WC run on tetragonal MgGa₂Se₄ (magnesium gallium selenide) in P-42m (remark: doubtful) finished: hole mass (harmonic mean over directions) = 0.815 m_e
DFT-r2SCAN run on rhombohedral Rb₂ZrI₃Br₃ in R3m, superlattice period 1 + 1 finished: hole mass (harmonic mean over directions) = 0.785 m_e
TM run on tetragonal Cd₂SiGeN₄ in I-4, superlattice period 3 + 3 finished: hole mass (harmonic mean over directions) = 1.053 m_e
DFT-r2SCAN run on monoclinic MnZnMo₂O₈ in P2, superlattice period 1 + 1 (remark: doubtful) finished: hole mass (harmonic mean over directions) = 1.574 m_e
TASK run on tetragonal ScSF in P4/nmm finished: hole mass (harmonic mean over directions) = 0.539 m_e
DFT-PBEsol run on monoclinic K₂Au₄AsP in C2, superlattice period 3 + 3 (remark: doubtful: the gap is so narrow that the bands may be inverted) finished: hole mass (harmonic mean over directions) = 0.132 m_e
TASK run on trigonal SrCaAg₂As₂ in P-3m1 finished: hole mass (harmonic mean over directions) = 0.094 m_e
DFT-HSE06 run on monoclinic CsRbCaMgSb₂ in Pm, superlattice period 2 + 2 finished: hole mass (harmonic mean over directions) = 0.785 m_e
TASK run on HfGeO4 in I41/a (remark: doubtful) finished: hole mass (harmonic mean over directions) = 1.513 m_e
WC run on tetragonal Na₂SrCaSb₂ in P-4m2, superlattice period 1 + 1 (remark: doubtful) finished: hole mass (harmonic mean over directions) = 3.446 m_e
DFT (LDA) run on chalcopyrite magnesium germanium arsenide finished: hole mass (harmonic mean over directions) = 0.107 m_e
DFT-PBEsol run on monoclinic In₂NbVO₈ in C2/m, superlattice period 2 + 2 finished: hole mass (harmonic mean over directions) = 1.746 m_e
TM run on tetragonal TiGeO₄ in I4₁/amd (remark: doubtful) finished: hole mass (harmonic mean over directions) = 1.387 m_e
DFT-PBEsol run on TlRbLi2TeSe in P4mm, 1 + 1 superlattice (remark: doubtful) finished: hole mass (harmonic mean over directions) = 0.550 m_e
LMBJ run on Be4CoAl in F-43m (remark: doubtful: the gap is so narrow that the bands may be inverted) finished: hole mass (harmonic mean over directions) = 0.318 m_e
DFT-HSE06 run on tetragonal Zn₂SeS in P-4m2, superlattice period 1 + 1 finished: hole mass (harmonic mean over directions) = 0.361 m_e